{"formula": "4H-SiC", "sg": "P63mc", "case": "P on C's site next to Ti on Si's site, 4H polytype, charge 0, spin 1/2, on the quasi-cubic site of C and the quasi-cubic site of Si, about Cs symmetry, nucleus: Si with 4 C at 1.84 to 1.94 Å, 2.69 Å from the atom with the most spin, mean of 2 alike", "xc": "HSE06", "remark": "not fully relaxed; the isotropic part lacks core polarization", "smallest-magnitude principal value of the ²⁹Si hyperfine tensor [MHz]": -16.8, "intermediate-magnitude principal value of the ²⁹Si hyperfine tensor [MHz]": -17.9, "silicon-29 hyperfine interaction along the principal axis of strongest coupling [MHz]": -20.0}
{"formula": "β-silicon nitride", "case": "vanadium substituting for Si, charge 0, spin 1/2, about Cs symmetry, nucleus: Si with 4 N at 1.71 to 1.74 Å, 3.01 Å from the atom with the most spin", "xc": "HSE06", "remark": "the isotropic part lacks core polarization", "smallest-magnitude principal value of the ²⁹Si hyperfine tensor [MHz]": -22.6, "intermediate-magnitude principal value of the ²⁹Si hyperfine tensor [MHz]": -23.0, "silicon-29 hyperfine interaction along the principal axis of strongest coupling [MHz]": -27.6}
{"formula": "silicon (Si)", "case": "Li interstitial neighboring substitutional Au, charge 0, spin 1, about C3v symmetry, nucleus: Si with 4 Si at 2.35 to 2.36 Å, 3.84 Å from the atom with the most spin, mean of 6 alike", "xc": "HSE06", "remark": "the ground state is unsure; the isotropic part lacks core polarization", "smallest-magnitude principal value of the ²⁹Si hyperfine tensor [MHz]": -3.28, "intermediate-magnitude principal value of the ²⁹Si hyperfine tensor [MHz]": -3.55, "silicon-29 hyperfine interaction along the principal axis of strongest coupling [MHz]": -8.77}